First-principles data

formula	space group	functional	result
mangangordonite (MnAl₂(PO₄)₂(OH)₂·8H₂O)	-	r²SCAN+U	VB1–VB2 splitting in the spin channel of the VBM 0.06 eV; absolute energy difference between the majority- and minority-spin VBMs 1.42 eV
YLaSe₂	R3m	r²SCAN+rVV10	interband imaginary permittivity ε″ at 0.5 eV 18; interband imaginary permittivity ε″ at 0.75 eV 55; interband imaginary permittivity ε″ at 1 eV 44; interband imaginary permittivity ε″ at 1.25 eV 26; interband imaginary permittivity ε″ at 1.5 eV 11; interband imaginary permittivity ε″ at 2 eV 4.0
InPb₂TlCl₈	P2/m	r²SCAN+rVV10	energy separation between the two highest valence bands 0.37 eV
C₁₂H₈N₄O	Fdd2	r2SCAN	r2SCAN band gap without spin-orbit coupling 3.60 eV
CrAl₂F₉	P3̄m1	r²SCAN+U	hole eff. mass (ab plane) 6.7 mₑ
SnCaSrN	Cmcm	r2SCAN	real permittivity ε′ at 633 nm 7.9; ε″(633 nm) 7.7
Mo₂LaO₇F	P2/c	r2SCAN	formation enthalpy -2.7 eV/atom
Zr₂HfC₂	C2/c	r2SCAN	interband imaginary permittivity ε″ at 0.5 eV 22; interband imaginary permittivity ε″ at 0.75 eV 16; interband imaginary permittivity ε″ at 1 eV 15; interband imaginary permittivity ε″ at 1.25 eV 15; interband imaginary permittivity ε″ at 1.5 eV 14; interband imaginary permittivity ε″ at 2 eV 16